Simulation summary

crystal & theory & remark & result \\
\hline
Sc$_{0.6}$Sn$_{0.4}$O$_{1.7}$/GaN heterojunction & r²SCAN & a learned potential made the glass & insulator density 4.615 g/cm³; optical dielectric constant of the insulator 3.820 \\
Rh(111) bonded to β-silicon nitride-structured Si$_3$N$_4$(10$\bar{1}$0) & r2SCAN+rVV10 with HSE06 band edges & - & Φ$_{Bn}$ 3.76 eV \\
Cr(110) bonded to baddeleyite-structured ZrO$_2$(001) & r2SCAN+rVV10 with HSE06 band edges & - & Φ$_{Bn}$ 1.12 eV \\
cubic TaC(100)/rhombohedral Cs$_2$O(0001) interface & r2SCAN+rVV10 & this method failed a lab check: work of separation & interface separation energy 0.46 J/m^2 \\
crystalline Ti3HfC4 on amorphous HfO2 with 7 O/nm² between them & r2SCAN with HSE06 band edges & a learned potential made the glass; doubtful & Φ$_{Bp}$ 4.126 eV \\
Ia-3 Sc2O3(110) on Fm-3m RbF(100) & r2SCAN+rVV10 with HSE06 band edges & - & E$_v$(film) - E$_v$(substrate) 2.70 eV; E$_c$(film) - E$_c$(substrate) 0.64 eV \\
hexagonal BeO(10$\bar{1}$0)/cubic TiN(100) interface & r2SCAN+rVV10 & this method missed its lab check & bulk static dielectric constant of the film material along the film normal 6.71; bulk high-frequency dielectric constant of the film material along the film normal 2.95 \\
trigonal AgScSe$_2$(0001)/cubic BAs(111)B interface & r2SCAN+rVV10 & - & interface separation energy 1.02 J/m^2; closest atomic contact across the interface 1.95 Å; potential step due to the interface dipole -1.36 eV \\
Si$_{0.5625}$Ge$_{0.4375}$/Si$_{0.8125}$Ge$_{0.1875}$ interface on a (110) Si$_{0.25}$Ge$_{0.75}$ substrate & HSE06+SOC & - & E$_c$(second layer) - E$_c$(first layer) -0.161 eV; E$_v$(first layer) - E$_v$(second layer) 0.128 eV; computed bandgap of the first layer 0.945 eV; computed bandgap of the second layer 0.913 eV \\
Ta(110) on TiN(001) (rock salt structure) & r2SCAN+rVV10 & - & work of interfacial separation per unit area 2.78 J/m^2; min(W$_{sep}$, 2γ_metal) 2.78 J/m^2; contact angle θ 91 degrees; interface spacing 1.60 Å \\
crystalline WZrN$_2$ gate on HfO$_2$, with 2 O/nm² at the interface & r²SCAN & a learned potential made the glass; this method failed its lab check & effective work function (EWF) 4.546 eV \\
hexagonal GaN(11$\bar{2}$0) with a tetragonal CsAgO(110) overlayer & r2SCAN+rVV10 with HSE06 band edges & - & E$_v$(film) - E$_v$(substrate) 0.64 eV; E$_c$(film) - E$_c$(substrate) 0.18 eV \\